{"formula": "Ge3Te4", "sg": "R-3m, #166", "case": "2D slab, 1 layer thick", "xc": "rVV10", "remark": "doubtful", "energy of cleavage [J/m2]": 0.48}
{"formula": "CuK2Se4V (100)", "sg": "Fddd, #70", "case": "6.9 Å thick layer", "xc": "HISS", "remark": "doubtful: the run may have ended in a false, metastable or unconverged electronic or spin state", "calculated electronic band gap [eV]": 0.73}
{"formula": "Ag3Mg4Sn", "sg": "R-3m, #166", "xc": "MACE-MPA-0 (machine-learned potential)", "second-order elastic constant C44 [GPa]": 13.31, "νH": 0.381, "longitudinal sound velocity vl (polycrystalline) [km s⁻¹]": 3.442, "polycrystalline shear wave velocity [km s⁻¹]": 1.510, "Debye temperature (elastic) [K]": 187.9}
{"formula": "As2Pd8Sn (100)", "sg": "P-1, #2", "case": "4.5 Å thick layer", "xc": "PBEsol", "electronic DOS in a window of about ±0.2 eV centered on the Fermi energy [states/eV per atom]": 0.405}
{"formula": "AsB2P (110)", "sg": "I-42d, #122", "case": "6.6 Å thick layer", "xc": "HSE06", "calculated direct band gap [eV]": 1.810}
{"formula": "IrGe2", "sg": "Fm-3m", "case": "(110) surface, 12.5 Å film", "xc": "PET-OMAD-S (machine-learned potential)", "specific surface energy [J/m2]": 1.10}
{"formula": "CaCl6Mn", "case": "neutral V(Cl) in a sheet, 32-site supercell", "xc": "r2SCAN", "electron affinity χ [eV]": 6.44}
{"formula": "Mo5Cr4", "sg": "I4/mmm", "case": "W substituting for Mo (14-fold site), 6.67% W", "xc": "HSE06", "electronic DOS in a window of about ±0.4 eV centered on the Fermi energy [states/eV per atom]": 0.461}
{"formula": "Au14MgMn", "sg": "P4/mmm, #123", "case": "neutral Mg(Au) (site 3 of 5), 32-site supercell", "xc": "r2SCAN+rVV10", "electronic DOS in a window of about ±0.4 eV centered on the Fermi energy [states/eV per atom]": 0.291, "spin polarization near the Fermi level [%]": -7.47, "total spin moment ms of the cell [μ_B]": 9.249, "highest spin moment of any atom [μ_B]": 4.470}
{"formula": "O8SrV3 (100)", "sg": "C2/m, #12", "case": "8.6 Å thick layer", "xc": "r2SCAN+rVV10", "ionization potential [eV]": 5.74}
{"formula": "HfN2Ti (11-20)", "sg": "P63/mmc, #194", "case": "4.6 Å thick layer", "xc": "mBEEF", "electron work function [eV]": 3.38}
{"formula": "Al7AsP6", "sg": "R3m, #160", "case": "neutral V(Al) (site 7 of 7), 56-site supercell", "xc": "r2SCAN+rVV10", "remark": "doubtful: the moment doesn't fit the electron count, so bands are partly filled on this k-mesh", "calculated largest Eg near the Fermi energy [eV]": 0.973, "calculated energy gap between occupied and unoccupied states [eV]": 0.000}
{"formula": "YScO4", "sg": "Cm", "case": "(010) surface, 8.9 Å film", "xc": "vdW-DF3-opt1", "remark": "doubtful: it includes the strain energy of another functional's geometry", "specific surface energy [J/m2]": 1.50}
{"formula": "HfTi3W4As8", "sg": "Cm", "xc": "PET-OMAD-S (machine-learned potential)", "volume [A^3/atom]": 16.7}
{"formula": "LaRuPdSi2", "sg": "I-4m2", "xc": "PBEsol", "B0 [GPa]": 140}
{"formula": "Mo4S5Se2Te", "sg": "Pm, #6", "case": "2D slab, 1 layer thick", "xc": "LDA", "remark": "doubtful", "ionization potential [eV]": 5.44}
{"formula": "IrNi7GeSi7", "sg": "Pm", "case": "Zn substituting for Ni (site 7 of 7), 1 in 14", "xc": "LDA", "remark": "doubtful: it includes the strain energy of another functional's geometry", "energy of substitution [eV]": 1.91}
{"formula": "Al2Co9V", "sg": "P4/mmm, #123", "case": "neutral Al(V), 48-atom supercell, referenced to the pure elements", "xc": "SevenNet-l3i5 (machine-learned potential)", "ΔEf [eV]": -0.12}
{"formula": "TiTa2Ru4Al", "sg": "R-3m", "case": "(11-20) surface, 10.9 Å film", "xc": "r2SCAN+SOC", "electron work function [eV]": 4.68}
{"formula": "CuAl2-type iron hemiboride", "case": "As(Fe), 1 out of 16", "xc": "PET-OMat-S (machine-learned potential)", "energy of substitution [eV]": 2.03}
{"formula": "CoRh (001)", "sg": "P2/m, #10", "case": "12.6 Å thick layer", "xc": "PBEsol", "specific surface energy [J/m2]": 2.31}
{"formula": "Ag2InGaSe2Te2", "sg": "C2", "case": "(100) surface, 9.3 Å film", "xc": "PET-MAD-S 1.6 (machine-learned potential)", "remark": "doubtful: the cells may differ in a second way, such as a distortion that only some of them made, so their differences needn't come from the stated change", "specific surface energy [J/m2]": 0.46}
{"formula": "HgC4N2H4Br2", "sg": "C2/m, #12", "case": "neutral V(C), 26-site supercell", "xc": "PBEsol+SOC", "highest spin moment of any atom [μ_B]": 0.616, "largest magnitude of the atomic orbital moment μL [μ_B]": 0.013}
{"formula": "Ni9Sn2Sb", "sg": "P4/mmm", "case": "Fe substituting for Ni (site 4 of 4), 1 in 36", "xc": "PBEsol", "energy of substitution [eV]": 0.67}